Calculated properties

| crystal | space group | system | theory | remark | result |
|---|---|---|---|---|---|
| H_i in a-In-Sn-O (In:Sn = 9:1) | - | sample #5 (153 atoms), Fermi level at the CBM, relative to ½H2 | HISS | a learned potential made the glass; not checked against measurements | lowest defect formation energy over all sites, charge state +1 -1.12 eV |
| amorphous Ga-Zn oxide (Ga:Zn = 1:5) | - | O atom (bonded to 4 Zn; 3.69 Å from the defect) at an O vacancy holding two H (charge +2; as one H on metal and a hydroxyl; the missing O was bonded to 1 Ga and 3 Zn; nearest metals Ga at 1.8 Å, Zn at 1.9 Å, Zn at 2.5 Å, Ga at 3.2 Å and Zn at 3.2 Å) | LAK on r2SCAN geometries | such values missed their lab check; a learned potential made the glass | oxygen-17 quadrupolar coupling C_Q 2.27 MHz |
| unsaturated bond on a Si atom bonded to three C atoms, close to the interface of SiO2 on the polar faces of 4H-SiC, model 3 | - | 0.6 Å into the 4H-SiC from interface 1, the Si face, (0001), of 4H-SiC against SiO2, total charge 0, reaction: Si• + HF → Si-F + H | r2SCAN + transition-state theory with a kT/h prefactor | one path at one site in one model; the released atom ends up bonded, not free; not checked against measurements | lg(kf/s⁻¹), ZPE-corrected, at 125 °C 2.0; lg(kf/s⁻¹), ZPE-corrected, at 400 °C 6.7; zero-point-corrected log10 of the reverse reaction rate in s⁻¹ at 125 °C -32.9; zero-point-corrected log10 of the reverse reaction rate in s⁻¹ at 400 °C -14.0 |
| first transition state in the aqueous cleavage of the In-O bond of In(OH)2(H2O)-OIn(OH)2(H2O) (a cluster model of In2O3) by oxalic acid | - | 3 further explicit waters, etchant at 1 mol/L, a path on which the metal first binds the new group; at this point: In-O forms | ωB97M-V/SMD//B3LYP-D4 | - | In-O Wiberg bond order (forming bond) 0.15 |
| non-crystalline In–Ga–Zn oxide with [In]:[Ga]:[Zn] = 3:2:1 | - | In atom (bonded to 6 O at 2.09 to 2.43 Å), sample 5, generated by quenching, no defect introduced | LAK on r2SCAN geometries | such values missed their lab check, which had only other elements; a learned potential made the glass | C_Q (e²qQ/h) of ¹¹⁵In 206 MHz |
| initially bare TiN(100), after adding 8.4 O per nm² | - | one impact of a neutral 25 eV Ar atom, incident along the normal, aimed at a point 0.1 Å from the highest Ti atom, on a line that passes 0.10 Å from Ti at the top and 1.90 Å from O 0.2 Å above the top, slab at 0 K | r2SCAN+rVV10 on r2SCAN geometries | not checked against measurements; one trajectory, not a mean | energy of the relaxed post-impact slab and all outgoing species at rest, relative to the initial slab plus the isolated projectile 0.98 eV |
| Ag/Au(100), single adatom at a close-packed step | - | - | RPBE | - | energy at the lower step edge relative to the terrace -0.111 eV |
| Ni interstitial within a freestanding 1T-SnS2 monolayer | - | - | r2SCAN+rVV10 | the same atoms are lower as another defect; a charge between them is left out, and may be lower; such values missed their lab check | (0/2+) defect level above the top of the valence band 0.38 eV |
| one F atom replacing one O atom in amorphous In-Ga-Zn oxide (In:Ga:Zn atomic ratio 1:2:1) | - | mean value over the sites | HSE06 | a learned potential made the glass; not checked against measurements; a lower hop is often missed; one hop doesn't show how mobile it is | minimum single-hop activation energy for F migration, q = +1 1.80 eV |
| wurtzite GaN | P63mc | Ir on Ga's site, charge +1, spin 1/2, about Cs symmetry, nucleus: Ga with 4 N at 1.93 to 1.99 Å, 3.13 Å from the atom with the most spin, mean of 2 alike | DD-PBE0 on HSE06 geometries | the isotropic part lacks core polarization | ⁶⁹Ga isotropic hyperfine coupling -12.9 MHz; ⁶⁹Ga anisotropic hyperfine parameter b (A∥ = a + 2b) 0.90 MHz |
| reaction Ir(MeCp)(cod)* → Ir(cyclo[C(CH2)CHCHCHCH])(cod)* + H* on Ir(211) precovered with 7.7 NH per nm² | - | 1.82 nm² cell, cod: 1,5-cyclooctadiene | RPBE//rev-vdW-DF2 | it binds differently on the clean surface | difference in gas-referenced transition-state energy between the covered and clean surfaces (covered − clean) 2.45 eV |
| Si-site N complexed with H in the vicinity of the Si(001)–HfO2 interface | - | 8.2 Å deep in Si, interface 2, bottom Si(001)/HfO2 interface | HSE06 | one site in one model; one charge is only metastable; this method missed its lab check | thermodynamic charge-state transition energy (+2/+1) from the top of the silicon valence band -0.30 eV |
| reaction Ti(N(CH3)2)3(Cp)* → Ti(N(CH3)2)3* + (Cp)* on Si-terminated C54-TiSi2(111) precovered with 7.7 CH3 per nm² | - | simulation cell of 1.82 nm² in the surface plane | optB88-vdW//rev-vdW-DF2 | the same calculation in rev-vdW-DF2 missed its lab check on clean surfaces' barriers; the surface itself rearranges; an adsorbed state may be short-lived; only an estimate, as no saddle converged | ETS − EIS, with the adsorbed reactant as initial state 2.12 eV |
| Si dangling bond (backed by two Si and one O) with added F near the interface of Al-doped HfO2/SiO2 on Si(001) | - | at a depth of 0.6 Å in Si, measured from interface 1 between its upper (001) face and SiO2 | HSE06 | one site in one model; shallow levels aren't counted; a lower structure may be missing | stable charge state throughout the Si band gap 0.00 e |
| the aqueous cleavage of the Si-Ge bond of Si(GeH3)3-GeH3 (a cluster model of SiGe) by NH2O⁻ | - | 3 further explicit waters, etchant at 1 mol/L, associative path | LC-ωPBE-D3(BJ)/SMD//B3LYP-D4 | this method missed its lab check; the change with temperature is unreliable; ωB97M-V's barriers for Ge and SiGe are far above those from measured etch rates | log10 of the reaction rate per bond in 1/s from the Eyring equation at 80 °C with 1 M etchant -1.6 |
| gaseous Sc(NH2)(OEt)2 | - | name: amidodiethoxoscandium | ωB97M-V//ωB97X-D3(BJ) | not checked against measurements | vertical IE 8.90 eV; adiabatic ionization potential 8.22 eV; adiabatic electron affinity Eea 0.12 eV; anion vertical detachment energy 0.32 eV |
| pristine RuO2(110) | - | ordered monolayer of the phosphonic acid C4H11O3P (R-PO(OH)2 → RPO3H* + H*, R = butyl, H* on a surface anion), 2-molecule cell, 3.4 molecules/nm² | optB88-vdW on rev-vdW-DF2 geometries | not checked against measurements; r2SCAN+rVV10's magnetism here may be an artefact; noisy by about 0.05 eV | bare-substrate work function 5.76 eV |
| substitutionally Br-doped HfS2 (P-3m1, 2.08% of S sites, 6.2×10²⁰ cm⁻³) | - | periodically doped bulk layered solid, neutral dopants, cell held at the pristine r2SCAN+rVV10 size and shape, no spin-orbit interaction | r2SCAN on r2SCAN+rVV10 geometries | not checked against measurements | cell volume times rms matrix element of the dopant potential between conduction states separated by 1.00 Å⁻¹ and lying 0.00 eV from the band edge 30 eV Å³ |
| quartz (silica) | P3_221 | Zr_Si–F_i complex, spin-1/2 center with charge 0 and roughly C1 symmetry | HSE06 | - | sum of F atomic spin populations 0.22 electrons; sum of O atomic spin populations 0.80 electrons; sum of Si atomic spin populations -0.01 electrons; sum of Zr atomic spin populations -0.01 electrons |
| H_i in a-In-W-O (In:W = 5:1) | - | average for O sites with 4 In nearest neighbors | r2SCAN | a learned potential made the glass; not checked against measurements | energy referenced to the average over O sites, charge +1 0.09 eV |
| NbB2 (niobium diboride) | P6/mmm | vacancy-mediated Pd diffusion, substitutional on the Nb site, paired with V_Nb | r2SCAN | - | net Bader charge of the Pd atom in the transition state -0.23 e; μ(Pd) at the transition state 0 μ_B; transition-state relaxation volume 4.1 Å^3; d_min(Pd-B) at the TS 2.15 Å; d_min(Pd-Nb) at the TS 2.66 Å |
| HCl/4H-SiC(11-20) at 11.2 HCl nm⁻², from the clean surface | - | removal of one surface atom as SiCl4(g), lateral cell area of 1.07 nm² | RPBE//r2SCAN+rVV10 | not checked against measurements; a rebuilt layer, which a real surface needn't reach; an upper bound | energy cost of removal at the easiest site found, with any ligands abstracted from the surface 1.08 eV |
| amorphous Ga-Zn oxide (Ga:Zn = 1:1) | - | O atom (bonded to 2 Ga and 1 Zn; 3.69 Å from the defect) at interstitial H (charge +1; as a hydroxyl; nearest metals Ga at 2.4 Å, Ga at 2.4 Å, Zn at 2.5 Å, Zn at 2.6 Å and Zn at 2.9 Å) | r2SCAN | not checked against measurements; a learned potential made the glass; without the cell's charged background, about 0.2 eV higher per unit of positive charge; with the core hole its sign may differ | initial-state O 1s core-level binding energy shift relative to the O average in the defect-free film 0.64 eV; defect-induced initial-state shift in the O 1s binding energy of the same atom 0.27 eV |
| unsupported (101) thin film of I41/amd anatase TiO2 with a thickness of 6 metal-atom layers | - | 2 × 1 lateral supercell, no passivation, Al_Ti ×2 and V_O ×1 per 39 Å² cell, dopants in the mid-slab layers | r2SCAN+rVV10 | not checked against measurements | mean doping-induced bond-vector change in cation layer 1 from the surface, averaged over both faces 0.01 Å; mean doping-induced bond-vector change in cation layer 2 from the surface, averaged over both faces 0.05 Å; mean doping-induced bond-vector change in cation layer 3 from the surface, averaged over both faces 0.30 Å |